Calculated properties

According to RPA@r2SCAN, BiGaO₂S (No. 99) (remark: doubtful: it includes the strain energy of another functional's geometry) has a ΔEf of -1.4 eV per atom.
At the DFT-PBEsol level, La₂NiTiO₆ (No. 148) (remark: not the ground state) shows a magnetization M of 0.2 μB/atom.
According to DFT-r2SCAN, V₂Ir₃Hg (No. 123) (lattice fixed to that of V₂Ir₃Zn) has an avg. NN distance rNN of 2.565 Å and a ⟨d⟩ from the Hg site to its 12 NNs of 2.831 Å.
According to AM05, Rb₃KMg₂Pb₂ (No. 6) has an average DOS within approximately ±0.2 eV of the Fermi level of 0.348 states/eV per atom.
At the HISS level, Mo2As2P (Imm2) (Imm2 order with 30% unlike pairs) shows an average DOS within approximately ±0.4 eV of the Fermi level of 0.186 states/eV per atom.
At the DFT-HSE06 level, In₂Au₂Sn (No. 156) (remark: doubtful: it includes the strain energy of another functional's geometry) shows a ΔEf of 0.0 eV per atom.
According to DFT-PBEsol, Au3B2 (Imma) has an average DOS within approximately ±0.2 eV of the Fermi level of 0.336 states/eV per atom.
At the DFT-r2SCAN level, Cd₂Hg₄Se₃S₃ (No. 1) shows a volume of 28 Å³ per atom.
At the DFT-PBEsol level, Ba₂PbRu₃O₉ (No. 166) shows a ΔEf of -1.6 eV per atom.
According to OFR2, HfCr₂In (No. 123) (remark: not the ground state) has a magnetization M of 1.2 μB/atom.
According to r2SCAN+SOC, Ca₂YPt₂PdGa₃ (No. 38) (pressure: 3 GPa) has a volume of 19 Å³ per atom.
According to DFT-PBEsol, NaIn₂Br₃ (No. 71) has a direction-averaged optical dielectric constant of 5.488 and a n∞ (orientational average) of 2.343.